{"compound": "Zr8Sc", "system": "(10-10)-cut slab, ~7 Å thick ({11-20} of the parent hexagonal lattice), outermost Zr replaced by Ta", "method": "DFT-HSE06", "calculated E_gap [eV]": 0.00}
{"compound": "InBi3Te4", "space_group": "I4/mmm", "system": "(100) surface, 16.0 Å film", "method": "DFT-HSE06", "calculated E_gap [eV]": 0.00}
{"compound": "rock-salt cerium antimonide (001) surface", "system": "d_slab = 9.4 Å", "method": "DFT-HSE06", "calculated E_gap [eV]": 0.00, "experimental value": "bulk CeSb (Fm-3m): band gap 0 eV (a metal, no gap)"}
{"compound": "chalcopyrite ZnGeAs2", "space_group": "I-42d", "method": "HSEsol", "calculated E_gap [eV]": 1.12, "experimental value": "band gap 1.15 eV (chalcopyrite, at Γ)"}
{"compound": "La2Sr (10-10) surface", "space_group": "P-3m1", "system": "d_slab = 9.8 Å", "method": "DFT-HSE06", "calculated E_gap [eV]": 0.00}
{"compound": "AuCoHf2", "space_group": "P21/m", "method": "DFT-PBEsol", "calculated E_gap [eV]": 0.00}
{"compound": "TiGeO4", "space_group": "P21/c", "system": "(001) surface, 9.8 Å film", "method": "DFT-HSE06", "calculated E_gap [eV]": 3.64}
{"compound": "Pt3NiTi4Ge4", "space_group": "P-43m", "method": "GW (G0W0@r²SCAN)", "calculated E_gap [eV]": 1.09}
{"compound": "SnGe2Te3", "space_group": "P3m1", "method": "DFT-HSE06", "calculated E_gap [eV]": 0.61}
{"compound": "MoNbTi2C4 (11-20) surface", "space_group": "R-3m", "system": "d_slab = 4.6 Å", "method": "DFT-PBEsol", "calculated E_gap [eV]": 0.00}
{"compound": "Hf5Zn", "space_group": "Cmmm", "system": "(010) surface, 19.4 Å film", "method": "DFT-HSE06", "calculated E_gap [eV]": 0.00}
{"compound": "Zn3Au2Ni", "system": "(101)-cut slab, ≈9-Å-thick layer with the outermost Au substituted by Pd, indices in the ordered crystal's lattice basis", "method": "DFT-HSE06", "calculated E_gap [eV]": 0.00}